First-principles data

## orthorhombic Pb5Zr2Ti3O15 in Pmm2, orthorhombic
DFT-PBEsol results
V/N: 13.4 Å^3/atom

## triclinic P2Br4 in P-1, triclinic
G0W0 with spin-orbit coupling results
calculated E_gap: 4.10 eV

## trigonal MnCr2O8 in P-3, trigonal
DFT-HSE06 results
calculated E_gap: 2.82 eV

## Li2NiGe2 in I41/amd
DFT-r2SCAN results
calculated E_gap: 0.00 eV

## TiNbB3 in Cmcm
r2SCAN+DMFT at 600 K with a fixed double counting, paramagnetic results
DMFT-calculated electronic gap of the paramagnet: 0.0 eV
DMFT mass enhancement: 1.09
γ_DMFT per f.u.: 1.7 mJ/(mol K²)
maximum instantaneous local moment along a single axis (DMFT): 1.68 Bohr magnetons
maximum persistent local magnetic moment along one axis in the paramagnetic state (DMFT): 0.05 Bohr magnetons

## tetragonal Ca2CoRu3Ge4 in P-4m2, tetragonal
DFT-r2SCAN results
theoretical density: 6.92 g cm⁻³
ΔE vs. competing phases: 15 meV/atom
crystal binding energy relative to isolated atoms: 4.83 eV/atom
density of states at the Fermi level: 0.57 per eV per atom

## rhombohedral AlF3
derived from diffusion Monte Carlo on cohesion (with LDA's fixed nodes) and from the RPA on formation and cohesion (on r2SCAN's orbitals) results
amount by which the random phase approximation underestimates the cohesive energy: 0.25 eV/atom

## orthorhombic Rb2P2S6 in Immm, orthorhombic
r2SCAN+rVV10 results
heat of formation: -0.82 eV/atom

## monoclinic InTeSe in P21/c, monoclinic
r2SCAN+rVV10 results
heat of formation: -0.39 eV/atom

## orthorhombic Sc2Rh3Au3 in Pmmm, orthorhombic, (101) surface
DFT-r2SCAN results
workfunction: 4.35 eV

## tetragonal ThMgC in P4/nmm, tetragonal
DFT-r2SCAN results
heat of formation: -0.30 eV/atom

## HfMnP in Pnma
DFT-r2SCAN results
heat of formation: -1.04 eV/atom

## monoclinic Ti2NiSi2 in C2/m, monoclinic
DFT-r2SCAN results
heat of formation: -0.81 eV/atom

## α-CdCrO4, (111) surface, no spin
DFT-r2SCAN results
surface formation energy: 0.57 J/m²

## monoclinic Rb2Na2CeO4 in C2/m, monoclinic
DFT-HSE06 results
net magnetization: 0.00 μB per atom

## trigonal Mn2Fe7 in P-3m1, trigonal, (21-33) surface
DFT-r2SCAN results
workfunction: 4.02 eV